compound  system  functional  remark  intensity-weighted harmonic frequency ΣI_iω_i/ΣI_i [1/cm]
a-SiO2 surface at a coverage of 4.1 OH/nm²  band of the C-C stretch of CH3 bonded to C (mixed with the N-C stretch of CH3 bonded to N; the higher in wavenumber of 2 such; 2 modes per cell) at the reacting site before the step O-H* + (O)2Hf(NEtMe)2* → (O)3Hf(NEtMe)* + HNEtMe (earlier: Hf(NEtMe)4 binds at O-H and loses NEtMe as HNEtMe, then the grafted group loses NEtMe as HNEtMe to another O-H), in-plane cell area of 1.5 nm²  r2SCAN+rVV10  such values missed their lab check in r2SCAN+rVV10; one small patch, and a learned potential made the glass  1066